First-principles data

We ran rev-vdW-DF2 on Mo(C₆H₆) on Mo(110) with 10.7 preadsorbed O atoms per nm² (1.12 nm² of surface per periodic cell) (remark: the layer has a lower arrangement that the search missed) and found that its d_min(Mo_ads-Mo_surf) is 2.55 Å, its longest Mo-C bond length in the adsorbate is 2.39 Å and its maximum C–C bond distance in the adsorbate is 1.43 Å. When MoO₂(NH₃)Br/β-Mo₂N(001) (mixed Mo/N termination) is calculated with rev-vdW-DF2, the d_min(Mo_ads-Mo_surf) is 2.73 Å, the minimum adsorbate–surface Br–Mo distance is 2.65 Å, the minimum adsorbate–surface O–Mo distance is 1.99 Å, the length of the Mo–Br bond in the adsorbed state is 2.68 Å, the length of the Mo–N bond in the adsorbed state is 2.30 Å and the longest N-H bond length in the adsorbate is 1.03 Å. When MoO₂Br₂/t-MoSi₂(112) (Si-terminated) is calculated with rev-vdW-DF2 (remark: some starts fell apart, so it may be short-lived), the d_min(Mo_ads-Mo_surf) is 2.48 Å, the minimum adsorbate–surface Mo–Si distance is 2.71 Å, the minimum adsorbate–surface Br–Si distance is 2.89 Å, the minimum adsorbate–surface O–Si distance is 1.66 Å, the longest Mo-Br bond length in the adsorbate is 2.54 Å and the longest Mo-O bond length in the adsorbate is 1.97 Å. When Mo((CH3)3CN)(N(CH3)2) adsorbed on Si-terminated Mo3Si(110) is calculated with rev-vdW-DF2, the d_min(Mo_ads-Mo_surf) is 2.43 Å, the minimum adsorbate–surface Mo–Si distance is 2.59 Å, the minimum adsorbate–surface N–Si distance is 1.80 Å, the maximum C–C bond distance in the adsorbate is 1.54 Å, the longest Mo-N bond length in the adsorbate is 2.20 Å and the longest C-N bond length in the adsorbate is 1.49 Å.